Simulation summary

Within r2SCAN, a neutral Al-on-Cu antisite defect in Pt-Ni-Cu-Al compound PtNi<sub>2</sub>CuAl<sub>4</sub> [Pmmm] (cell size N<sub>atoms</sub> = 32) is found to have a density of electronic states g(E) within roughly 0.4 eV on either side of the Fermi level of 0.279 states/eV per atom.

Within r2SCAN+SOC, a neutral vacant K site in potassium gold bromide (K<sub>2</sub>AuBr<sub>4</sub>) [P4/mmm] (cell size N<sub>atoms</sub> = 28) is found to have a density of electronic states g(E) within roughly 0.4 eV on either side of the Fermi level of 0.320 states/eV per atom.

A Ti dopant on a Ta site in tantalum tungsten germanide (TaWGe) [P31m] (substituted fraction x = 1/9) was studied in r2SCAN+SOC, where its density of electronic states g(E) within roughly 0.4 eV on either side of the Fermi level equals 0.425 states/eV per atom.

Within HSE06, barium iridium oxide (Ba<sub>2</sub>Ir<sub>3</sub>O<sub>8</sub>) [C2/m] is found to have a density of electronic states g(E) within roughly 0.4 eV on either side of the Fermi level of 0.228 states/eV per atom.

hafnium boride (Hf<sub>2</sub>B<sub>3</sub>) [Cmcm] was studied in BEEF-vdW, where its density of electronic states g(E) within roughly 0.4 eV on either side of the Fermi level equals 0.309 states/eV per atom.

Within HSE06, a vanadium dopant on a Nb site in niobium telluride (Nb<sub>3</sub>Te<sub>4</sub>) [P6<sub>3</sub>/m] (substituted fraction x = 1/12) is found to have a density of electronic states g(E) within roughly 0.4 eV on either side of the Fermi level of 0.288 states/eV per atom.

A neutral Sn-on-Au antisite defect in Ni-Au-Sn compound Ni<sub>5</sub>AuSn<sub>2</sub> [Ama2] (cell size N<sub>atoms</sub> = 48) was studied in r2SCAN, where its density of electronic states g(E) within roughly 0.4 eV on either side of the Fermi level equals 0.630 states/eV per atom.

Cs4CaF5 [I4/m] was studied in r2SCAN, where its density of electronic states g(E) within roughly 0.4 eV on either side of the Fermi level equals 0.151 states/eV per atom.

the Ag-Zn-In compound Ag<sub>9</sub>ZnIn<sub>2</sub> [P4/mmm] was studied in LDA, where its density of electronic states g(E) within roughly 0.4 eV on either side of the Fermi level equals 0.290 states/eV per atom.

Within HSE06, InAl3N2P2 [P3m1] is found to have a density of electronic states g(E) within roughly 0.4 eV on either side of the Fermi level of 0.059 states/eV per atom.

Within r2SCAN+rVV10, a Co dopant on a Pd site in Ca-Pd-Ni-Ga compound CaPd<sub>2</sub>NiGa<sub>4</sub> [R-3m] (substituted fraction x = 1/8) is found to have a density of electronic states g(E) within roughly 0.4 eV on either side of the Fermi level of 0.402 states/eV per atom.

A Zn dopant on an Au site (site 2 of 4) in Au-Ag-Cu-Sn compound Au<sub>4</sub>AgCu<sub>2</sub>Sn<sub>5</sub> [P3m1] (substituted fraction x = 1/12) was studied in LDA, where its density of electronic states g(E) within roughly 0.4 eV on either side of the Fermi level equals 0.391 states/eV per atom.

Within PBEsol, PtPd3Bi8 [R-3] is found to have a density of electronic states g(E) within roughly 0.4 eV on either side of the Fermi level of 0.447 states/eV per atom.

Li substituting for Nb in cubic perovskite BaNbO3 [Pm-3m] (1 in 8) was studied in r2SCAN+D3(BJ)-ATM (remark: doubtful), where its density of electronic states g(E) within roughly 0.4 eV on either side of the Fermi level equals 0.211 states/eV per atom.

An Au dopant on a Rh site in Ti-Rh compound Ti<sub>2</sub>Rh [I4/mmm] (substituted fraction x = 1/9) was studied in r2SCAN, where its density of electronic states g(E) within roughly 0.4 eV on either side of the Fermi level equals 0.594 states/eV per atom.

Within LDA, nickel(II) aluminate [I4<sub>1</sub>/amd] is found to have a density of electronic states g(E) within roughly 0.4 eV on either side of the Fermi level of 0.453 states/eV per atom, a spin polarization around the Fermi energy of -99.67 % and a largest local spin magnetic moment μ<sub>spin</sub> of 1.567 μB.

A Mo dopant on an Ir site in CuAu-type NbIr (substituted fraction x = 1/16) was studied in HISS, where its density of electronic states g(E) within roughly 0.4 eV on either side of the Fermi level equals 0.554 states/eV per atom.

A neutral Fe-on-Ni antisite defect in Fe-Co-Pd-Ni compound Fe<sub>4</sub>CoPd<sub>2</sub>Ni [P4/mmm] (cell size N<sub>atoms</sub> = 32) was studied in optPBE-vdW, where its density of electronic states g(E) within roughly 0.4 eV on either side of the Fermi level equals 1.005 states/eV per atom, its spin polarization around the Fermi energy equals -41.09 %, its cell spin magnetic moment equals 55.62 μB and its largest local spin magnetic moment μ<sub>spin</sub> equals 2.663 μB.

S substituting for O in LaNbPO [P4/nmm] (1 in 8) was studied in mBEEF, where its density of electronic states g(E) within roughly 0.4 eV on either side of the Fermi level equals 0.354 states/eV per atom.

spinel Mg<sub>2</sub>VO<sub>4</sub> was studied in HSEsol (remark: doubtful: this method may have relaxed the cell to another structure than the given one), where its density of electronic states g(E) within roughly 0.4 eV on either side of the Fermi level equals 0.000 states/eV per atom.

Within r2SCAN+D3(BJ)-ATM+SOC, a neutral Sc vacancy in YScInAl [F-43m] (32-atom cell) is found to have a density of electronic states g(E) within roughly 0.4 eV on either side of the Fermi level of 0.509 states/eV per atom.

A neutral vacant Zr site (next to 1 B and 5 N) in Zr<sub>5</sub>BN<sub>4</sub> [I4/m] (cell size N<sub>atoms</sub> = 30) was studied in HSE06, where its density of electronic states g(E) within roughly 0.4 eV on either side of the Fermi level equals 0.180 states/eV per atom.

Co2Pt6Ni [Fmmm] was studied in PBEsol, where its density of electronic states g(E) within roughly 0.4 eV on either side of the Fermi level equals 1.130 states/eV per atom, its spin polarization around the Fermi energy equals -39.25 % and its largest local spin magnetic moment μ<sub>spin</sub> equals 2.048 μB.

A neutral vacant As site in In<sub>4</sub>NPAs<sub>2</sub> [P-42m] (cell size N<sub>atoms</sub> = 32) was studied in r2SCAN, where its density of electronic states g(E) within roughly 0.4 eV on either side of the Fermi level equals 0.198 states/eV per atom.

A neutral vacant O site (6-fold site) in barium nickel tin oxide (BaNi<sub>2</sub>Sn<sub>2</sub>O<sub>7</sub>) [I4/mmm] (cell size N<sub>atoms</sub> = 24) was studied in HSE06 (remark: not the ground state), where its density of electronic states g(E) within roughly 0.4 eV on either side of the Fermi level equals 0.001 states/eV per atom, its cell spin magnetic moment equals 8 μB and its largest local spin magnetic moment μ<sub>spin</sub> equals 1.754 μB.

Within r2SCAN, a Br dopant on a S site (3-fold site) in hafnium sulfide (Hf<sub>5</sub>S<sub>8</sub>) [R-3m] (substituted fraction x = 1/16) is found to have a density of electronic states g(E) within roughly 0.4 eV on either side of the Fermi level of 0.323 states/eV per atom.

A neutral In-on-Ga antisite defect (8-fold site) in Sr-In-Ga compound SrIn<sub>4</sub>Ga<sub>3</sub> [P4/mmm] (cell size N<sub>atoms</sub> = 32) was studied in PBEsol, where its density of electronic states g(E) within roughly 0.4 eV on either side of the Fermi level equals 0.342 states/eV per atom.

Within TM, the Pd-Ag compound Pd<sub>13</sub>Ag<sub>3</sub> [Amm2] is found to have a density of electronic states g(E) within roughly 0.4 eV on either side of the Fermi level of 1.409 states/eV per atom.

In<sub>3</sub>GeO<sub>6</sub> [Cmc2<sub>1</sub>] was studied in BEEF-vdW, where its density of electronic states g(E) within roughly 0.4 eV on either side of the Fermi level equals 0.114 states/eV per atom.

CoNi3Ag2Sb8 [Cm] was studied in r2SCAN, where its density of electronic states g(E) within roughly 0.4 eV on either side of the Fermi level equals 0.430 states/eV per atom.

N substituting for C in V4C2PS [P-6m2] (1 in 8) was studied in HSE06, where its density of electronic states g(E) within roughly 0.4 eV on either side of the Fermi level equals 0.413 states/eV per atom.

A neutral Ni vacancy in NbNiSi [Imma] (36-atom cell) was studied in HSE06, where its density of electronic states g(E) within roughly 0.4 eV on either side of the Fermi level equals 0.463 states/eV per atom.